Calculated properties

## bare TiN(100) surface versus an amorphous SiO2 surface with 4.1 OH per nm², initial uptake of (1-ethyl-1,4-cyclohexadiene)(ethylbenzene)ruthenium after the inhibitor pyridine (100 Pa; a layer with a one-molecule gap in each cell wherever it stays), precursor supplied at 10 Pa
transition-state theory on optB88-vdW//r2SCAN+rVV10 (no better than guessing on published processes) results
remark: r2SCAN+rVV10 missed its lab check on sticking probabilities; first steps on ideal surfaces, not a film's selectivity; one patch of a glass that a learned potential made; the reference surface relaxed to a lower form; the slab has a lower form; this approach missed its lab check on selectivity; uptake on SiO2 is rough; uptake on TiN(100) may be too low
log10 of the uptake rate on TiN(100) over that on SiO2 (150 °C): -47.4